Relaxed structures from a DFT study of interstitial H at the Si core of the 90° Shockley partial in SiC (F-43m)

They can include metastable forms and reference structures, such as a clean host or a free molecule. Learned potentials proposed many of the starting structures, and made any amorphous part.

The defect in the dipole's cell (C288HSi288, charge -1), relaxed in r2SCAN:
577
Lattice="15.0888 -15.1411 0.0158 16.9147 15.1411 -0.0209 0 0 12.3218" pbc="T T T"
Si 17.457 -12.288 0.013
C 12.053 -10.415 0.011
C 17.393 -10.399 0.009
Si 13.837 -9.779 0.01
C 8.443 -7.879 0.018
C 13.824 -7.885 0.007
Si 15.609 -7.256 0.006
C 15.647 -5.366 0.004
C 20.927 -5.381 0.006
Si 22.7 -4.788 0.022
Si 6.601 -4.689 0.012
Si 17.433 -4.735 0.002
C 22.754 -2.901 0.023
C 27.845 -2.919 0.008
C 6.521 -2.804 0.007
C 12.207 -2.837 0.003
Si 2.874 -2.194 0.012
Si 14.039 -2.197 0.002
C 2.612 -0.308 0.032
C 14.323 -0.318 0.006
Si 0.811 0.32 0.004
Si 6.045 0.36 0.031
Si 10.858 0.48 0.046
C 16.283 2.209 -0.003
C 27.267 2.158 0.006
Si 18.08 2.841 -0.006
Si 29.043 2.83 -0.005
Si 12.812 2.882 -0.006
C 18.154 4.733 0
C 23.549 4.684 0.029
C 12.864 4.756 0.002
Si 25.351 5.335 0.005
Si 14.624 5.37 0.001
Si 19.949 5.355 0.005
C 9.338 7.241 -0.002
C 14.634 7.251 0.005
C 19.966 7.253 0.003
Si 11.102 7.847 0.019
Si 16.398 7.885 0
Si 21.755 7.89 0.007
C 11.081 9.712 0.047
C 16.361 9.772 -0.004
C 21.73 9.79 -0.002
Si 12.826 10.352 0.006
Si 18.126 10.408 -0.006
C 18.028 12.297 -0.014
Si 14.47 12.906 -0.017
Si 23.544 2.758 0.065
Si 24.523 -2.325 0.17
C 25.057 -0.501 0.606
Si 8.795 0.504 1.216
C 26.591 -0.495 1.317
C 13.05 -12.936 1.548
C 14.737 -10.408 1.55
C 20.026 -10.366 1.535
Si 16.506 -9.774 1.548
C 11.131 -7.886 1.547
C 16.491 -7.887 1.546
C 21.772 -7.878 1.541
Si 12.932 -7.255 1.548
Si 18.262 -7.253 1.544
C 12.97 -5.357 1.548
C 18.293 -5.37 1.543
C 7.55 -5.296 1.548
Si 20.067 -4.754 1.545
Si 9.369 -4.654 1.51
Si 14.775 -4.731 1.546
C 20.152 -2.869 1.539
C 14.886 -2.84 1.547
C 9.411 -2.732 1.455
Si 16.7 -2.205 1.538
Si 11.343 -2.146 1.519
C 22.175 -0.382 1.489
C 16.949 -0.32 1.527
Si 13.488 0.321 1.542
Si 18.766 0.31 1.499
Si 30.173 0.31 1.512
C 3.253 2.228 1.538
C 13.645 2.214 1.536
C 18.963 2.199 1.528
C 8.434 2.331 1.476
Si 15.42 2.844 1.537
Si 20.795 2.805 1.533
Si 4.977 2.902 1.521
Si 10.193 2.928 1.516
C 15.493 4.733 1.541
C 20.846 4.71 1.543
C 26.243 4.668 1.54
C 10.216 4.788 1.538
Si 6.693 5.405 1.513
Si 11.984 5.371 1.542
Si 17.271 5.365 1.54
C 17.289 7.257 1.541
Si 13.745 7.867 1.546
Si 19.069 7.89 1.541
C 13.712 9.746 1.549
C 19.039 9.786 1.537
Si 15.461 10.392 1.537
Si 20.82 10.432 1.536
C 15.369 12.279 1.525
Si 17.108 12.929 1.525
C 16.884 14.82 1.52
Si 14.813 -12.297 1.552
Si 11.131 -9.802 1.553
Si 23.545 -7.296 1.551
Si 7.545 -7.226 1.56
C 23.542 -5.446 1.559
Si 25.291 -4.841 1.625
C 3.82 -2.815 1.557
Si 21.926 -2.273 1.553
Si 26.965 -2.331 1.555
Si 5.607 -2.139 1.569
C 5.31 -0.256 1.623
C 11.745 -0.301 1.553
Si 3.473 0.341 1.569
Si 26.269 2.729 1.553
Si 22.654 5.331 1.568
C 11.987 7.238 1.555
C 22.667 7.254 1.55
C 25.264 -2.997 1.715
C 24.384 2.108 1.657
Si 23.922 0.232 1.869
C 9.09 -0.281 2.926
Si 8.603 -2.101 3.027
C 29.276 -0.338 3.012
Si 21.344 0.268 3.019
Si 27.402 0.264 2.964
Si 7.571 2.951 3.019
C 7.574 4.807 3.048
C 15.71 -12.928 3.092
Si 17.462 -12.288 3.095
C 12.05 -10.423 3.089
C 17.392 -10.404 3.089
Si 13.834 -9.784 3.089
Si 19.148 -9.762 3.084
C 8.442 -7.883 3.097
C 13.824 -7.89 3.087
C 19.13 -7.888 3.084
Si 15.609 -7.258 3.085
Si 20.894 -7.273 3.082
Si 10.238 -7.228 3.084
C 15.649 -5.369 3.083
C 20.903 -5.415 3.085
C 10.258 -5.303 3.072
Si 22.669 -4.848 3.092
Si 12.083 -4.702 3.085
Si 17.433 -4.737 3.082
Si 6.652 -4.633 3.094
C 22.678 -3.02 3.089
C 27.847 -2.906 3.103
C 12.168 -2.807 3.092
C 17.54 -2.85 3.079
C 6.643 -2.668 3.094
Si 2.865 -2.198 3.091
Si 14.024 -2.191 3.085
Si 19.328 -2.224 3.076
C 2.614 -0.308 3.093
C 14.296 -0.309 3.102
C 19.553 -0.335 3.056
Si 0.819 0.321 3.074
Si 10.868 0.339 3.071
Si 16.103 0.321 3.08
C 11.011 2.231 3.057
C 16.285 2.21 3.075
C 21.66 2.157 3.096
C 27.242 2.163 3.066
C 5.815 2.352 3.074
Si 12.784 2.846 3.071
Si 18.084 2.839 3.072
Si 29.032 2.819 3.062
C 12.844 4.73 3.082
C 18.158 4.734 3.077
C 23.546 4.683 3.129
Si 25.352 5.331 3.087
Si 9.34 5.393 3.072
Si 14.614 5.357 3.08
Si 19.955 5.358 3.082
C 9.337 7.249 3.083
C 14.627 7.241 3.085
C 19.976 7.264 3.08
Si 11.105 7.841 3.101
Si 16.393 7.879 3.081
Si 21.771 7.907 3.086
C 11.09 9.696 3.129
C 16.358 9.768 3.077
C 21.761 9.829 3.077
Si 12.825 10.354 3.094
Si 18.122 10.405 3.075
C 18.022 12.294 3.066
Si 14.464 12.914 3.057
Si 6.009 0.5 3.216
Si 23.533 2.758 3.186
Si 24.358 -2.35 3.267
C 23.847 -0.515 3.731
Si 8.1 0.508 4.264
C 22.309 -0.502 4.404
C 26.734 -0.382 4.549
C 13.035 -12.94 4.624
Si 14.806 -12.303 4.63
C 14.733 -10.412 4.63
C 20.026 -10.364 4.633
Si 11.15 -9.78 4.63
Si 16.503 -9.777 4.629
C 11.141 -7.874 4.624
C 16.488 -7.89 4.626
C 21.775 -7.879 4.623
Si 18.258 -7.257 4.623
Si 23.546 -7.288 4.638
Si 7.544 -7.229 4.638
Si 12.937 -7.249 4.625
C 12.975 -5.355 4.62
C 18.289 -5.377 4.623
C 23.544 -5.431 4.645
C 7.549 -5.3 4.634
Si 20.061 -4.767 4.622
Si 9.367 -4.661 4.625
Si 14.777 -4.731 4.622
C 20.138 -2.893 4.619
C 3.804 -2.832 4.626
C 14.89 -2.843 4.619
C 9.405 -2.737 4.623
Si 21.908 -2.329 4.611
Si 26.96 -2.275 4.633
Si 11.3 -2.153 4.647
Si 16.7 -2.206 4.618
Si 5.575 -2.143 4.631
C 16.944 -0.32 4.616
Si 13.437 0.335 4.641
Si 18.744 0.314 4.6
Si 30.151 0.307 4.573
C 3.249 2.228 4.625
C 13.635 2.218 4.618
C 18.949 2.204 4.615
C 8.431 2.321 4.553
Si 15.419 2.842 4.615
Si 20.775 2.819 4.62
Si 26.339 2.808 4.638
Si 4.975 2.907 4.625
Si 10.191 2.893 4.597
C 15.491 4.732 4.62
C 20.839 4.72 4.627
C 26.279 4.712 4.623
C 10.213 4.762 4.609
Si 22.647 5.342 4.649
Si 6.696 5.4 4.597
Si 11.98 5.363 4.625
Si 17.272 5.362 4.619
C 11.985 7.231 4.638
C 17.288 7.254 4.62
C 22.664 7.26 4.631
Si 13.745 7.862 4.627
Si 19.068 7.886 4.62
C 13.715 9.738 4.628
C 19.035 9.779 4.614
Si 15.46 10.393 4.616
Si 20.814 10.423 4.615
C 15.367 12.284 4.603
Si 17.108 12.93 4.604
C 16.884 14.822 4.587
Si 25.3 -4.83 4.684
C 25.278 -2.977 4.74
C 5.159 -0.283 4.687
C 11.584 -0.271 4.684
Si 3.416 0.333 4.651
C 24.557 2.142 4.742
Si 24.989 0.258 4.954
C 7.819 -0.284 5.967
Si 21.516 0.259 6.047
Si 8.321 -2.135 6.098
C 19.641 -0.338 6.099
C 29.359 -0.341 6.128
Si 16.097 0.32 6.147
Si 27.567 0.262 6.083
C 21.691 2.158 6.137
C 5.869 2.255 6.148
Si 7.585 2.931 6.108
C 7.574 4.79 6.13
Si 9.342 5.379 6.15
C 18.028 12.297 6.147
Si 14.47 12.905 6.145
C 15.704 -12.929 6.172
Si 17.456 -12.288 6.176
C 12.053 -10.415 6.172
C 17.392 -10.399 6.17
Si 13.837 -9.78 6.171
Si 19.146 -9.746 6.165
C 8.443 -7.88 6.178
C 13.824 -7.887 6.167
C 19.135 -7.87 6.164
Si 15.609 -7.256 6.166
Si 20.904 -7.253 6.162
Si 10.242 -7.239 6.165
C 15.648 -5.367 6.164
C 20.927 -5.38 6.166
C 10.274 -5.33 6.152
Si 22.7 -4.788 6.183
Si 6.601 -4.691 6.174
Si 12.093 -4.716 6.16
Si 17.434 -4.736 6.162
C 22.754 -2.901 6.184
C 27.844 -2.919 6.169
C 6.523 -2.803 6.169
C 12.2 -2.826 6.157
C 17.543 -2.847 6.158
Si 2.873 -2.195 6.175
Si 14.037 -2.199 6.159
Si 19.339 -2.221 6.151
C 2.611 -0.309 6.198
C 14.302 -0.316 6.157
Si 0.81 0.319 6.168
Si 6.046 0.358 6.188
C 16.278 2.21 6.157
C 27.266 2.157 6.167
C 11.069 2.342 6.155
Si 18.078 2.841 6.154
Si 23.544 2.758 6.226
Si 29.043 2.829 6.156
Si 12.82 2.892 6.16
C 18.153 4.733 6.161
C 23.549 4.684 6.19
C 12.865 4.76 6.166
Si 25.351 5.334 6.166
Si 14.626 5.373 6.163
Si 19.948 5.355 6.166
C 9.338 7.238 6.159
C 14.634 7.252 6.167
C 19.966 7.253 6.163
Si 11.102 7.846 6.181
Si 16.398 7.885 6.161
Si 21.755 7.89 6.168
C 11.081 9.711 6.208
C 16.361 9.773 6.157
C 21.73 9.79 6.158
Si 12.826 10.351 6.167
Si 18.126 10.408 6.155
Si 24.524 -2.326 6.331
Si 10.915 0.494 6.295
C 25.057 -0.501 6.767
Si 8.811 0.5 7.333
C 26.59 -0.495 7.478
C 9.413 -2.737 7.61
C 22.175 -0.382 7.649
C 8.442 2.318 7.631
C 13.05 -12.936 7.709
Si 14.813 -12.298 7.713
C 14.737 -10.408 7.711
C 20.027 -10.369 7.692
Si 11.131 -9.802 7.714
Si 16.506 -9.774 7.71
C 11.131 -7.887 7.709
C 16.491 -7.887 7.707
C 21.772 -7.878 7.697
Si 12.932 -7.256 7.707
Si 18.262 -7.253 7.705
Si 23.544 -7.296 7.711
Si 7.545 -7.226 7.721
C 12.971 -5.359 7.704
C 18.293 -5.37 7.704
C 23.542 -5.446 7.719
C 7.55 -5.296 7.71
Si 20.067 -4.754 7.706
Si 9.37 -4.657 7.67
Si 14.775 -4.732 7.704
C 20.152 -2.869 7.699
C 3.822 -2.814 7.718
C 14.887 -2.841 7.702
Si 21.926 -2.273 7.714
Si 26.965 -2.331 7.716
Si 11.342 -2.151 7.684
Si 16.701 -2.205 7.696
Si 5.61 -2.137 7.734
C 11.766 -0.301 7.742
C 16.952 -0.32 7.678
Si 3.487 0.34 7.731
Si 13.508 0.323 7.714
Si 18.768 0.31 7.655
Si 30.173 0.31 7.674
C 3.254 2.226 7.695
C 13.646 2.216 7.702
C 18.964 2.199 7.687
Si 26.268 2.728 7.714
Si 15.422 2.846 7.701
Si 20.795 2.805 7.693
Si 4.979 2.898 7.683
Si 10.195 2.933 7.694
C 15.494 4.734 7.703
C 20.847 4.71 7.704
C 26.243 4.667 7.701
C 10.217 4.788 7.702
Si 22.654 5.331 7.729
Si 6.693 5.405 7.668
Si 11.985 5.372 7.707
Si 17.272 5.366 7.701
C 11.987 7.238 7.718
C 17.289 7.258 7.702
C 22.667 7.254 7.711
Si 13.745 7.868 7.708
Si 19.07 7.891 7.702
C 13.712 9.746 7.71
C 19.039 9.786 7.698
Si 15.461 10.393 7.698
Si 20.821 10.433 7.698
C 15.369 12.279 7.686
Si 17.108 12.929 7.686
C 16.884 14.82 7.682
Si 25.291 -4.841 7.786
C 5.331 -0.255 7.783
C 24.384 2.108 7.818
C 25.264 -2.997 7.876
Si 23.921 0.232 8.03
C 9.097 -0.282 9.028
Si 27.402 0.264 9.125
C 17.393 -10.404 9.249
Si 13.835 -9.784 9.249
Si 19.15 -9.764 9.244
C 13.824 -7.89 9.247
C 19.131 -7.889 9.244
Si 15.609 -7.258 9.246
Si 20.894 -7.274 9.241
Si 10.237 -7.226 9.247
C 15.648 -5.368 9.244
C 20.903 -5.416 9.245
C 10.259 -5.301 9.234
Si 12.086 -4.708 9.242
Si 17.433 -4.736 9.243
C 22.677 -3.02 9.25
C 12.178 -2.821 9.242
C 17.539 -2.848 9.239
Si 14.033 -2.192 9.243
Si 19.328 -2.223 9.237
Si 8.608 -2.089 9.184
C 19.552 -0.335 9.215
C 29.276 -0.337 9.173
Si 0.824 0.321 9.234
Si 16.121 0.32 9.236
Si 21.343 0.269 9.179
C 11.007 2.223 9.233
C 16.291 2.21 9.236
C 27.242 2.163 9.227
C 5.812 2.347 9.23
Si 12.782 2.841 9.244
Si 18.088 2.84 9.233
Si 29.032 2.819 9.223
Si 7.557 2.955 9.177
C 12.844 4.727 9.245
C 18.16 4.735 9.239
C 7.571 4.814 9.197
Si 25.352 5.331 9.248
Si 9.337 5.396 9.235
Si 14.614 5.356 9.243
Si 19.956 5.359 9.243
C 14.627 7.24 9.246
C 9.336 7.253 9.242
C 19.976 7.264 9.241
Si 16.394 7.879 9.242
Si 21.771 7.908 9.247
C 16.358 9.768 9.238
C 21.762 9.83 9.238
Si 18.123 10.406 9.236
C 18.024 12.294 9.227
Si 14.464 12.915 9.218
C 15.712 -12.928 9.252
Si 17.465 -12.29 9.256
C 12.05 -10.423 9.251
C 8.442 -7.882 9.258
Si 22.669 -4.847 9.253
Si 6.654 -4.629 9.256
C 27.848 -2.905 9.264
C 6.646 -2.669 9.254
Si 2.867 -2.197 9.252
C 2.621 -0.309 9.252
C 14.334 -0.313 9.252
Si 10.883 0.322 9.274
C 21.66 2.157 9.257
Si 23.533 2.759 9.346
C 23.546 4.683 9.29
Si 11.105 7.843 9.263
C 11.09 9.697 9.29
Si 12.826 10.355 9.256
Si 24.358 -2.35 9.428
Si 6.077 0.494 9.392
C 23.847 -0.514 9.892
Si 8.246 0.532 10.487
C 22.308 -0.502 10.565
C 26.734 -0.381 10.71
Si 30.152 0.308 10.733
C 8.392 2.391 10.709
C 16.886 14.823 10.746
C 13.036 -12.94 10.785
Si 14.808 -12.303 10.79
C 14.733 -10.412 10.791
C 20.027 -10.365 10.794
Si 11.149 -9.779 10.791
Si 16.504 -9.777 10.789
C 11.141 -7.873 10.785
C 16.489 -7.889 10.787
C 21.775 -7.878 10.783
Si 18.259 -7.257 10.784
Si 23.545 -7.286 10.799
Si 7.545 -7.225 10.799
Si 12.937 -7.249 10.786
C 12.975 -5.356 10.781
C 18.288 -5.377 10.784
C 23.544 -5.429 10.806
C 7.552 -5.296 10.795
Si 20.061 -4.767 10.783
Si 25.3 -4.829 10.845
Si 14.777 -4.73 10.783
Si 9.369 -4.647 10.787
C 20.137 -2.893 10.781
C 3.806 -2.831 10.786
C 14.89 -2.842 10.781
C 9.413 -2.715 10.787
Si 21.908 -2.329 10.772
Si 26.96 -2.274 10.794
Si 11.337 -2.156 10.805
Si 16.701 -2.204 10.78
Si 5.579 -2.138 10.791
C 5.17 -0.28 10.846
C 11.71 -0.319 10.828
C 16.95 -0.319 10.779
Si 3.429 0.333 10.806
Si 13.481 0.313 10.796
Si 18.747 0.314 10.762
C 3.249 2.227 10.785
C 13.644 2.208 10.78
C 18.952 2.205 10.777
Si 15.422 2.84 10.776
Si 20.776 2.82 10.782
Si 26.339 2.808 10.799
Si 4.978 2.903 10.782
Si 10.17 2.898 10.765
C 15.493 4.731 10.781
C 20.84 4.721 10.788
C 26.279 4.712 10.784
C 10.211 4.772 10.768
Si 22.647 5.344 10.81
Si 6.697 5.4 10.756
Si 11.977 5.364 10.787
Si 17.272 5.363 10.78
C 11.986 7.233 10.799
C 17.288 7.254 10.781
C 22.665 7.261 10.792
Si 13.745 7.863 10.788
Si 19.068 7.886 10.781
C 13.715 9.739 10.789
C 19.036 9.78 10.775
Si 15.461 10.394 10.777
Si 20.815 10.425 10.776
C 15.368 12.284 10.764
Si 17.109 12.93 10.764
C 25.278 -2.976 10.901
C 24.557 2.142 10.903
Si 24.989 0.258 11.115
H 9.718 0.566 11.174
C 7.786 -0.281 12.19
Si 21.516 0.259 12.209
Si 27.567 0.263 12.243
C 15.705 -12.928 12.333
Si 19.148 -9.746 12.325
C 19.136 -7.87 12.325
Si 20.906 -7.255 12.324
Si 10.242 -7.235 12.326
C 10.274 -5.325 12.313
Si 12.095 -4.717 12.324
C 17.542 -2.846 12.321
Si 19.339 -2.221 12.313
Si 8.316 -2.118 12.269
C 19.64 -0.338 12.263
C 29.359 -0.341 12.288
Si 16.104 0.32 12.315
C 21.691 2.158 12.299
C 5.861 2.257 12.315
C 11.061 2.34 12.307
Si 7.572 2.944 12.27
C 7.569 4.802 12.298
Si 9.34 5.383 12.309
